Computed values

| compound | method | result |
|---|---|---|
| substitutional arsenic impurity at the a-Ti₀.₃₃(Si,Ge)0.67-on-Si₀.₅Ge₀.₅ contact (sample 4, atomic plane 4, Si site 1, first shell of 1 Ge and 3 Si) | HSE06+SOC | bulk-to-site segregation energy -0.381 eV; electron Schottky barrier shift Δφ_Bn -0.624 eV |
| fluorine atom hopping along a 137° Si³⁺–O–Si³⁺ bridge at the boundary between (110) silicon and SiO₂ (model D, bridge no. 13) | PET-MAD (a learned potential) | formation energy E_f relative to the atom in bulk crystalline Si -1.41 eV; migration barrier height ΔE_m 1.96 eV |